Computed values

NaCa2AsO (space group P4/mmm) was studied in DFT-LDA, where its formation energy equals -1.95 eV per atom.
Within r2SCAN+SOC, CdHg₂STe₂ (space group P3m1) (remark: doubtful: it includes the strain energy of another functional's geometry) is found to have a formation energy of -0.36 eV per atom.
Within r2SCAN meta-GGA, germanium ditelluride (GeTe₂) (space group Pbcn) is found to have a formation energy of 0.10 eV per atom.
Within r2SCAN meta-GGA, In4AlN5 (space group R3m) is found to have a formation energy of -0.31 eV per atom.
Within DFT-LDA, NiAgTe (space group F4̄3m) is found to have a formation energy of -0.05 eV per atom.
Cs₃RbAu₂AsP (space group Pm) was studied in r2SCAN+D3(BJ) (remark: doubtful: it includes the strain energy of another functional's geometry), where its formation energy equals -0.59 eV per atom.
L12 CrPd₃ was studied in rSCAN (remark: not the ground state), where its formation energy equals -0.13 eV per atom.
Ir2AgAuSn8 (space group I4/mmm) was studied in r2SCAN+SOC, where its formation energy equals -0.11 eV per atom.